First-principles data

- interstitial H atom in the vicinity of the a-HfO<sub>2</sub>/a-InGa<sub>3</sub>Zn<sub>2</sub>O<sub>8</sub> interface, d = 0.2 Å from interface 1 into a-InGa<sub>3</sub>Zn<sub>2</sub>O<sub>8</sub>, bonding: 1 O (q = +1), 1 Hf + 1 Zn (q = -1): HSE06 (remark: one site in one model; a metastable level; this method missed its lab check; includes rebonding) vertical charge transition level above the VBM of amorphous InGa<sub>3</sub>Zn<sub>2</sub>O<sub>8</sub> (charge -1 → 0) 0.87 eV, Franck-Condon relaxation energy in charge state 0 after the vertical transition from -1 1.33 eV, configuration-coordinate difference ΔQ between the 0 and -1 charge states 13.8 amu^½ Å
- interstitial H atom in the vicinity of the a-Al<sub>2</sub>O<sub>3</sub>/a-InGa<sub>3</sub>Zn<sub>2</sub>O<sub>8</sub> interface, z = 2.4 Å into a-Al<sub>2</sub>O<sub>3</sub> (z = 0 at interface 2), nearest bonded atoms 1 O at q = +1 and 2 Al at q = -1: HSE06 (remark: one site in one model; a metastable level; this method missed its lab check; includes rebonding) vertical charge transition level above the VBM of amorphous InGa<sub>3</sub>Zn<sub>2</sub>O<sub>8</sub> (charge -1 → 0) 0.47 eV, Franck-Condon relaxation energy in charge state 0 after the vertical transition from -1 1.85 eV, configuration-coordinate difference ΔQ between the 0 and -1 charge states 5.6 amu^½ Å